First-principles data

Au₂In₃Pd₃ (P6₃/mcm, No. 193), Hg on the Au site, substitution level 1/8
functional: r2SCAN
remark: doubtful: two programs disagree under PBEsol
mean dopant–neighbour distance over the 8 closest atoms: 2.833 Å

Y2PdAg (Fm-3m), Zn substituting for Ag, 1 in 8
functional: r2SCAN
remark: doubtful: the k-mesh, or the interpolation on it, may be too coarse
mean dopant–neighbour distance over the 8 closest atoms: 3.063 Å

Al₂Pd (Fm3̄m, No. 225), Ca on the Pd site, 7.69% Ca doping
functional: r2SCAN
mean dopant–neighbour distance over the 8 closest atoms: 3.239 Å
relative change in volume per atom: 0.789 %

distrontium stannate (Cmce, No. 64), Ti on the Sr site, substitution level 1/8
functional: HSE06
mean dopant–neighbour distance over the 8 closest atoms: 2.314 Å
relative change in volume per atom: 2.737 %

tetragonal scheelite BiVO4 (I41/a), Zn substituting for Bi, 12.5% Zn
functional: r2SCAN
remark: doubtful: the cells may differ in a second way, such as a distortion that only some of them made, so their differences needn't come from the stated change
mean dopant–neighbour distance over the 8 closest atoms: 2.462 Å

Ag₂AsCuO₄ (P1, No. 1), Au on the Ag site (8-fold site), substitution level 1/10
functional: r2SCAN
remark: doubtful: the result may have an error that comes from the set-up or the analysis
mean dopant–neighbour distance over the 8 closest atoms: 2.742 Å

inverse Heusler CoGeMn₂, Mg on the Mn site (next to 4 Ge and 4 Mn), 25% Mg doping
functional: PBEsol
remark: doubtful
mean dopant–neighbour distance over the 8 closest atoms: 2.575 Å
relative change in volume per atom: 8.481 %

BaGa₄Pd₃ (P4/mmm, No. 123), Au on the Pd site (8-fold site), 16.7% Au doping
functional: r2SCAN
mean dopant–neighbour distance over the 8 closest atoms: 2.665 Å
relative change in volume per atom: 1.574 %

CoScZnZr (F4̄3m, No. 216), Hf on the Sc site, substitution level 1/8
functional: r2SCAN
remark: doubtful: the cells may be in different spin or electronic states, so their differences needn't come from the stated change
mean dopant–neighbour distance over the 8 closest atoms: 2.802 Å

AlCo₂Fe (Fm3̄m, No. 225), Ag on the Co site, 25% Ag doping
functional: r2SCAN
mean dopant–neighbour distance over the 8 closest atoms: 2.612 Å
relative change in volume per atom: 10.96 %

scheelite-type barium tungsten oxide, Ti on the Ba site, substitution level 1/4
functional: PBEsol
mean dopant–neighbour distance over the 8 closest atoms: 2.472 Å
relative change in volume per atom: -4.568 %

MnCo2Sn (Fm-3m), Ge substituting for Co, 25% Ge
functional: PBEsol
remark: doubtful: the cells may differ in a second way, such as a distortion that only some of them made, so their differences needn't come from the stated change
mean dopant–neighbour distance over the 8 closest atoms: 2.720 Å
relative change in volume per atom: 7.803 %